{"compound": "CsH4F5", "space_group": "Fdd2", "method": "an optimally tuned hybrid (PBE-based, with a spin-orbit correction)", "calculated band gap indirectness (E_dir − E_g) from the optimally tuned hybrid [eV]": 0.03}
{"compound": "Mg3TeS2", "space_group": "Cc", "method": "r²SCAN+rVV10", "theoretical density [g/cm³]": 2.86, "cohesive energy (E_coh) [eV/atom]": 3.76}
{"compound": "Ag2MnSnSe4", "space_group": "I-42m", "method": "DFT-PBE", "heat of formation [eV/atom]": -0.3}
{"compound": "clinopyroxene ZnSiO3", "method": "DFT (r2SCAN)", "theoretical density [g/cm³]": 4.24, "signed distance to the hull of all other phases (positive above) [meV atom⁻¹]": 28, "cohesive energy (E_coh) [eV/atom]": 5.40, "experiment": "ZnSiO3 (ilmenite, R-3): density 5.253 g/cm³ (X-ray density, powder X-ray diffraction)"}
{"compound": "GdGa3", "space_group": "P6_3/mmc", "method": "DFT (r2SCAN)", "heat of formation [eV/atom]": -0.6}
{"compound": "Eu2HfO4Cl2", "space_group": "I4/mmm", "method": "DFT (r2SCAN)", "remark": "the magnetic order is undecided", "magnetic moment per atom [μB per atom]": 0.0}
{"compound": "Lu3O4Br", "space_group": "Cmcm", "method": "DFT-PBE", "volume per atom [Å³ per atom]": 15}
{"compound": "Mo2CH", "space_group": "R-3m", "method": "DFT (r2SCAN)", "shear modulus of elasticity [GPa]": 168, "E-modulus [GPa]": 426}
{"compound": "LiCoO2", "space_group": "C2/m", "method": "hybrid DFT (HSE06)", "calculated bandgap energy [eV]": 3.2}
{"compound": "BaRu2P2", "space_group": "I4/mmm", "method": "DFT-PBE", "volume per atom [Å³ per atom]": 20}
{"compound": "NiAc2O4", "space_group": "I4/mmm", "method": "r²SCAN+U", "calculated E_g (direct) [eV]": 2.61}
{"compound": "AcAlCl6", "space_group": "P-4", "method": "r²SCAN+rVV10", "magnetic moment per atom [μB per atom]": 0.0}
{"compound": "CsSnAs", "space_group": "P6_3mc", "method": "r²SCAN+rVV10", "theoretical density [g/cm³]": 5.13, "signed distance to the hull of all other phases (positive above) [meV atom⁻¹]": 10, "cohesive energy (E_coh) [eV/atom]": 2.94}
{"compound": "pyrite-type CdSe2", "method": "DFT (r2SCAN)", "calculated bandgap energy [eV]": 1.0}
{"compound": "rhombohedral Bi2Se3", "space_group": "R-3m", "method": "r²SCAN+rVV10", "theoretical density [g/cm³]": 7.48, "signed distance to the hull of all other phases (positive above) [meV atom⁻¹]": -72, "cohesive energy (E_coh) [eV/atom]": 3.08, "experiment": "density 7.51 g/cm³ (298 K), cohesive energy 2.62 eV per atom (heats of formation)"}
{"compound": "OsMoBr6", "space_group": "Pmm2", "method": "r²SCAN+U+rVV10", "heat of formation [eV/atom]": -0.5}
{"compound": "Li2Sr4Mg6N7", "space_group": "P3m1", "method": "DFT (r2SCAN)", "magnetic moment per atom [μB per atom]": 0.0}
{"compound": "SrCu2GeSe4", "space_group": "Ama2", "method": "DFT (r2SCAN)", "calculated E_g (direct) [eV]": 0.80}
{"compound": "Cs2NaAgBr6", "space_group": "I4/m", "method": "hybrid DFT (HSE06)", "calculated bandgap energy [eV]": 0.6}
{"compound": "PbVO2F3", "space_group": "Cc", "method": "DFT-PBE", "magnetic moment per atom [μB per atom]": 0.0}
{"compound": "Ba(N3)2", "space_group": "I422", "method": "DFT (r2SCAN)", "magnetic moment per atom [μB per atom]": 0.0}
{"compound": "EuCN2", "space_group": "R-3m", "method": "r²SCAN+rVV10", "theoretical density [g/cm³]": 4.90, "signed distance to the hull of all other phases (positive above) [meV atom⁻¹]": -186, "cohesive energy (E_coh) [eV/atom]": 5.89, "D(E_F) [per eV per atom]": 0.04}
{"compound": "LaIrP", "space_group": "I4_1md", "method": "DFT-PBE", "magnetic moment per atom [μB per atom]": 0.0}
{"compound": "IrSbP", "space_group": "P21212", "method": "DFT (r2SCAN)", "magnetic moment per atom [μB per atom]": 0.0}
{"compound": "Na3Ag2Cu(CN)6", "space_group": "C2/m", "method": "r²SCAN, on the structure from r²SCAN", "ε_∞ (r2SCAN)": 2.98}
{"compound": "KCuMnO3", "space_group": "C2/c", "method": "DFT (r2SCAN)", "theoretical density [g/cm³]": 4.19, "signed distance to the hull of all other phases (positive above) [meV atom⁻¹]": 142, "cohesive energy (E_coh) [eV/atom]": 4.25}
{"compound": "Hf2Zr2In", "space_group": "P21/m", "method": "DFT (r2SCAN)", "K_0 [GPa]": 104}
{"compound": "Fe3ZnB2", "space_group": "C2/m", "method": "DFT (r2SCAN)", "volume per atom [Å³ per atom]": 10}
{"compound": "KMn2P2", "space_group": "I4/mmm", "method": "DFT (r2SCAN)", "theoretical density [g/cm³]": 3.35, "cohesive energy (E_coh) [eV/atom]": 3.49, "D(E_F) [per eV per atom]": 0.33}
{"compound": "NaBa2Cd2Bi4", "space_group": "Cmce", "method": "DFT (r2SCAN)", "magnetic moment per atom [μB per atom]": 0.0}
{"compound": "LiFeF4", "space_group": "I-4", "method": "r²SCAN+U", "volume per atom [Å³ per atom]": 24}
{"compound": "FeNbI6", "space_group": "P1", "method": "r²SCAN+U+rVV10", "remark": "the magnetic order is undecided", "magnetic moment per atom [μB per atom]": 0.0}